Computed values

When Ta3P6TeO24 (R3, No. 146) is calculated with r2SCAN meta-GGA (remark: may be too low, without LO-TO splitting), the upper limit of the phonon spectrum is 1205 cm^-1.
When hole transport in ordered Ga0.25Al0.75N (Cm, No. 8) is calculated with r2SCAN+SOC, the maximum S²σ/τ at 300 K for abs(S) ≥ 100 μV/K is 13 ×10¹⁰ W/(m K² s).
We ran r2SCAN+SOC on hole transport in ordered Mg0.5Cd0.5Se (R3m, No. 160) and found that its maximum S²σ/τ at 300 K for abs(S) ≥ 100 μV/K is 6.7 ×10¹⁰ W/(m K² s).
We ran HSE06+SOC on n-type carriers in HfSnO4 (Cmmm, No. 65) and found that its Seebeck coefficient S at T = 600 K and doping concentration 1e+18 cm⁻³ is -452 μV/K, its Seebeck coefficient S at T = 600 K and doping concentration 1e+19 cm⁻³ is -258 μV/K and its Seebeck coefficient S at T = 600 K and doping concentration 1e+20 cm⁻³ is -97 μV/K.
When InAlWO6 (P-31c, No. 163) is calculated with r2SCAN meta-GGA, the mean force-constant self-term for In is 215 N/m, the mean force-constant self-term for Al is 305 N/m, the mean force-constant self-term for W is 639 N/m and the mean force-constant self-term for O is 256 N/m.
When hole transport in BaNbO3 (P6_3/mmc, No. 194) is calculated with HSE06+SOC, the Seebeck coefficient S at T = 900 K and doping concentration 1e+18 cm⁻³ is 315 μV/K, the Seebeck coefficient S at T = 900 K and doping concentration 1e+19 cm⁻³ is 470 μV/K, the Seebeck coefficient S at T = 900 K and doping concentration 1e+20 cm⁻³ is 288 μV/K and the Seebeck coefficient S at T = 900 K and doping concentration 1e+21 cm⁻³ is 109 μV/K.
When Heusler LuPd2In is calculated with r2SCAN meta-GGA, the mean vibrational wavenumber of the Lu sublattice is 102 cm^-1, the mean vibrational wavenumber of the Pd sublattice is 93 cm^-1 and the mean vibrational wavenumber of the In sublattice is 118 cm^-1.
We ran HSE06+SOC on n-type carriers in Li3RhH4 (Cmcm, No. 63) and found that its Seebeck coefficient S at T = 900 K and doping concentration 1e+18 cm⁻³ is -454 μV/K, its Seebeck coefficient S at T = 900 K and doping concentration 1e+19 cm⁻³ is -439 μV/K, its Seebeck coefficient S at T = 900 K and doping concentration 1e+20 cm⁻³ is -253 μV/K and its Seebeck coefficient S at T = 900 K and doping concentration 1e+21 cm⁻³ is -107 μV/K.